First-principles data

Calculations on the reaction CoCp(CO)2* → Co(CO)2* + (Cp)* on Co/Si-terminated CoSi2(110) with rev-vdW-DF2 (remark: it probably has a faster way to split) yield a Co-C bond length in the transition state (breaking bond) of 2.85 angstrom, an imaginary frequency of the transition state (magnitude, rigid slab) of 59 1/cm, a transition-state net Bader charge of the adsorbate of -0.78 e and a ΔE_ZPE‡ for the forward reaction of -0.03 eV.